O interstitial in amorphous In-Ga-Zn-O (In:Ga:Zn = 1:3:2), averaged over sites, EF = CBM, ½O2 reference; DFT (r2SCAN) (remark: a learned potential made the glass; not checked against measurements, and a related check on crystals missed); E_f (q = 0): 0.85 eV; E_f (q = -2): -1.36 eV
adsorbed H atom on H-precovered Mo(110), precoverage 10.7 × 10¹⁴ cm⁻², slab area 1.12 × 10⁻¹⁴ cm² per cell; r2SCAN+rVV10//rev-vdW-DF2 (remark: the same calculation in rev-vdW-DF2 missed its lab check on clean surfaces); formation energy E_f with respect to gaseous H2: -0.75 eV; change in adsorption energy relative to the clean surface (positive = weaker binding): 0.07 eV
ring-C6 adsorbed on Si-terminated NbSi2(10-12), ring-C6: a ring of bare carbon atoms; RPBE//rev-vdW-DF2 (remark: the same calculation in rev-vdW-DF2 missed its lab check; the surface itself rearranges); ΔE_form (ref. CH4(g) and H2(g)): 11.67 eV
CH3C(CH2)N adsorbed on the Si-terminated TaSi2(10-12) surface; r2SCAN+rVV10//rev-vdW-DF2 (remark: the same calculation in rev-vdW-DF2 missed its lab check; the surface itself rearranges); energy of formation from CH4(g), NH3(g) and H2(g): 2.04 eV
substitutional F at the O site in amorphous In2O3, O site initially coordinated by four In (2.12, 2.15, 2.17, 2.47 Å), Fermi level at the CBM, chemical potentials from ½F2 and ½O2; DD-PBE0 (remark: a learned potential made the glass; not checked against measurements; one site in one model); E_f (q = +1): -1.33 eV
N on O's site in amorphous InGaZnO4, at an O site originally bonded to Ga at 1.89 Å, Ga at 1.89 Å, In at 2.20 Å, Fermi level at the conduction band minimum, against ½N2 and ½O2; DFT (r2SCAN) (remark: a learned potential made the glass; not checked against measurements, and a related check on crystals missed; a single hole may be bound too weakly; one site in one model); E_f (q = 0): 4.44 eV
CCCC adsorbed on Rh(111); r2SCAN+rVV10//rev-vdW-DF2 (remark: the same calculation in rev-vdW-DF2 missed its lab check; the slab's lower magnetic state isn't used); ΔE_form (ref. CH4(g) and H2(g)): 7.35 eV
O at an interstitial site in amorphous In-Zn oxide (In:Zn = 5:1 at. ratio), at a site where it rests at charge 0 as a peroxide ion, with O bonded to In at 2.26 Å, In at 2.33 Å, and O bonded to Zn at 2.06 Å, In at 2.29 Å, In at 2.36 Å, Fermi level at the conduction band minimum, against ½O2; HISS (remark: a learned potential made the glass; not checked against measurements, and a related check on crystals missed; a single hole may be bound too weakly; one site in one model); E_f (q = -1): -0.05 eV
Co(CH3CH(CH3)NC(CH2)NCH(CH3)CH3) adsorbed on Si-terminated CoSi2(111); RPBE//rev-vdW-DF2 (remark: the same calculation in rev-vdW-DF2 missed its lab check); formation energy taking Co(s), CH4(g), NH3(g) and H2(g) as the reference states: 9.16 eV
adsorbed Si(CH3)2(OC(CH3)(CHC(CH3)(O))) species on the (0001) facet of Ru; rev-vdW-DF2 (remark: this method missed its lab check); E_f (vs. CH4(g), H2O(g), SiH4(g), H2(g)): 2.46 eV
CHCHCHC bound to the silicon-terminated (10-11) face of hexagonal-phase MoSi2; rev-vdW-DF2 (remark: this method missed its lab check); ΔE_form (ref. CH4(g) and H2(g)): 4.30 eV
isolated Ir adatom on an (100)-oriented fcc Ir surface, larger periodic cell containing 175 sites, ideal bulk-truncated surface; RPBE (remark: not checked against measurements); E^f with respect to bulk: 0.65 eV
N on O's site in amorphous Ga-Zn oxide (Ga:Zn = 2:1), at an O site originally bonded to Ga at 1.84 Å, Ga at 1.88 Å, Zn at 1.96 Å, Fermi level at the conduction band minimum, against ½N2 and ½O2; DD-PBE0 (remark: a learned potential made the glass; not checked against measurements, and a related check on crystals missed; one site in one model); E_f (q = +1): 6.97 eV; E_f (q = -1): 2.58 eV
Mo(NH)I3 adsorbed on Mo/N-terminated β-Mo2N(001); rev-vdW-DF2 (remark: this method missed its lab check; the program warned about an electronic state; some starts fell apart, so it may be short-lived); formation energy taking Mo(s), HI(g), NH3(g) and H2(g) as the reference states: -6.09 eV
near-interface V_O, monoclinic ZrO2(001) on amorphous SiO2, 1.5 Å into the monoclinic ZrO2 from interface 1, at a site bonded to 3 Zr, Fermi level at the VBM of monoclinic ZrO2, against O2 molecules; hybrid DFT (HSE06) (remark: one site in one model; includes a wider rearrangement of the stack; not checked against measurements); E_f (q = +2): -0.90 eV
CH3CHCH2N(CH3)CH3* on Al-terminated θ-CuAl2(001); r2SCAN+rVV10//rev-vdW-DF2 (remark: the same calculation in rev-vdW-DF2 missed its lab check); energy of formation from CH4(g), NH3(g) and H2(g): 3.35 eV
TiCp adsorbed on Si/Ti-terminated C54-TiSi2(131) (axes a < b < c); optB88-vdW//rev-vdW-DF2 (remark: the same calculation in rev-vdW-DF2 missed its lab check); reaction energy of formation from solid titanium, gaseous CH4 and gaseous H2: 3.39 eV
CCCCC(ads) on IrSi(011) (b < a < c setting) with outermost Si layer; RPBE//rev-vdW-DF2 (remark: the same calculation in rev-vdW-DF2 missed its lab check); ΔE_form (ref. CH4(g) and H2(g)): 11.60 eV
N_O defect in a-In-Zn-O (In/Zn = 1/2), at an O site originally bonded to Zn at 1.93 Å, Zn at 2.07 Å, Zn at 2.07 Å, Zn at 2.15 Å, Zn at 2.16 Å, Fermi level at the conduction band minimum, against ½N2 and ½O2; HISS (remark: a learned potential made the glass; not checked against measurements, and a related check on crystals missed; one site in one model); E_f (q = +1): 5.62 eV; E_f (q = -1): 3.39 eV
interstitial O in amorphous In-Ga-Zn oxide (In:Ga:Zn = 4:1:1), at a site where it rests at charge 0 as a peroxide ion, with O bonded to Zn at 2.04 Å, In at 2.20 Å, In at 2.46 Å, and O bonded to In at 2.10 Å, In at 2.35 Å, Fermi level at the conduction band minimum, against ½O2; HSE06 (relaxed in HSE06) (remark: a learned potential made the glass; not checked against measurements, and a related check on crystals missed; one site in one model); E_f (q = 0): 1.05 eV; E_f (q = -1): 0.74 eV; E_f (q = -2): -0.50 eV
substitutional Cl at the O site in a-InGaZnO with In:Ga:Zn = 5:1:6, threefold O site in the pristine host with Ga at 1.84 Å and In at 2.06 and 2.16 Å, EF = EC, ½Cl2 and ½O2 as references; HISS (remark: a learned potential made the glass; not checked against measurements; one site in one model; the ion has left its site, so it's more like an interstitial near a neutral vacancy); E_f (q = -1): 2.97 eV
F interstitial in amorphous Ga2O3, fluoride site in the -1 state, F bound to 2 Ga (2.07, 2.18 Å), EF at the CB edge, ref. ½F2; hybrid DFT (HSE06) (remark: a learned potential made the glass; not checked against measurements; one site in one model); E_f (q = -1): -3.50 eV
interstitial F in amorphous In-Ga oxide (In:Ga = 2:1), at a site where it rests at charge -1 as a fluoride ion, with F bonded to Ga at 1.93 Å, In at 2.18 Å, In at 2.48 Å, Fermi level at the conduction band minimum, against ½F2; hybrid DFT (HSE06) (remark: a learned potential made the glass; not checked against measurements; one site in one model; includes a lasting rearrangement of the glass); E_f (q = -1): -2.62 eV
Cl on O's site in amorphous In-Ga oxide (In:Ga = 1:5), at an O site originally bonded to Ga at 1.89 Å, Ga at 1.93 Å, Ga at 2.06 Å, Ga at 2.28 Å, Fermi level at the conduction band minimum, against ½Cl2 and ½O2; DFT (r2SCAN) (remark: a learned potential made the glass; not checked against measurements; one site in one model; in a larger cell the conduction band may take its electrons; includes a lasting rearrangement of the glass); E_f (q = -1): 3.43 eV
Al(CH3)3F adsorbed on Al-terminated γ-TiAl(110); optB88-vdW//rev-vdW-DF2 (remark: the same calculation in rev-vdW-DF2 missed its lab check); formation energy taking Al(s), CH4(g), HF(g) and H2(g) as the reference states: -0.95 eV
substitutional N at the O site in a-InGaZnO with In:Ga:Zn = 3:1:2, EF = E_CBM, chemical potentials from ½N2 and ½O2, O site with bonds of 1.85 Å to Ga, 2.02 and 2.05 Å to Zn and 2.11 Å to In before substitution; HISS (remark: a learned potential made the glass; not checked against measurements, and a related check on crystals missed; one site in one model); E_f (q = -1): 3.97 eV
Ti(N(CH3)2)(NH2)Cp adsorbed on N/Ti-terminated TiN(100); rev-vdW-DF2 (remark: this method missed its lab check); formation energy taking Ti(s), CH4(g), NH3(g) and H2(g) as the reference states: 3.43 eV
HCO on Ni-terminated delta-Ni2Si(100) (axes b < a < c); optB88-vdW//rev-vdW-DF2 (remark: the same calculation in rev-vdW-DF2 missed its lab check); energy of formation from CH4(g), H2O(g) and H2(g): 1.38 eV
F on O's site in amorphous In-Ga oxide (In:Ga = 1:2), mean over sites, Fermi level at the conduction band minimum, against ½F2 and ½O2; DFT (r2SCAN) (remark: a learned potential made the glass; not checked against measurements; some sites trap no further electrons); E_f (q = +1): -0.72 eV
TiI2 adsorbed on the Si-terminated TiSi(210) surface (b < c < a); r2SCAN+rVV10//rev-vdW-DF2 (remark: the same calculation in rev-vdW-DF2 missed its lab check); reaction energy of formation from solid titanium, gaseous HI and gaseous H2: -4.25 eV
substitutional Cl at the O site in a-InGaZnO with In:Ga:Zn = 2:2:1, O site, pre-defect bonds to In of 2.04/2.06/2.07 Å, EF = EC, vs. ½Cl2 and ½O2; HSE06 (relaxed in HSE06) (remark: a learned potential made the glass; not checked against measurements; one site in one model); E_f (q = +1): 2.70 eV; E_f (q = -1): 4.05 eV
H_i near the a-Al2O3/a-SiO2 interface, site in a-SiO2 at 0.3 Å from interface no. 2, bound to 1 O in the +1 state and to 1 Al in the -1 state, Fermi energy at the a-Al2O3 valence band edge, vs. H2 molecules; DFT (r2SCAN) (remark: one site in one model; a lower state of another sort isn't counted; the H stays a proton, with its electrons on the stack's own atoms; not checked against measurements); E_f (q = 0): 2.30 eV